Simulation summary

MoO6V3 (space group R3, No. 146), (0001) plane strained biaxially by +2.4%; r²SCAN; lattice constant a 5.093 Å; cell parameter along the c axis 13.95 Å; volumetric mass density 5.480 g cm⁻³; ⟨d_NN⟩ 2.008 Å; shortest center-to-vertex distance in the O coordination polyhedron 1.977 Å; distance from oxygen to the furthest atom in its first coordination sphere 2.103 Å